DFT results

hybrid DFT (HSE06) run on beta-Si3N4 in P63/m, Ti on Si's site next to a vacancy of N, on the N site with 3 Si neighbours at a mean 1.74 Å, net spin 0 μB at charge -1 and 1 μB at charge -2, in a metastable form at charge -1 (remark: such values missed their lab check) finished: Franck–Condon shift d_FC in charge state -1, from the geometry of charge state -2 = 0.61 eV, Huang–Rhys factor in charge state -1, starting from the geometry of charge state -2 = 8.0, energy of the effective phonon mode at charge -1, 1D configuration coordinate for the -1/-2 transition = 64 meV, Franck–Condon shift d_FC in charge state -2, from the geometry of charge state -1 = 0.60 eV, Huang–Rhys factor in charge state -2, starting from the geometry of charge state -1 = 8.0, energy of the effective phonon mode at charge -2, 1D configuration coordinate for the -1/-2 transition = 61 meV
optB86b-vdW run on a bilayer of BiTeI (Te-Bi-I from the bottom) in AbC CbA stacking, sites lettered from the bottom, anions in capitals (remark: not checked against measurements) finished: ΔV (top vacuum − bottom vacuum) = -718.0 mV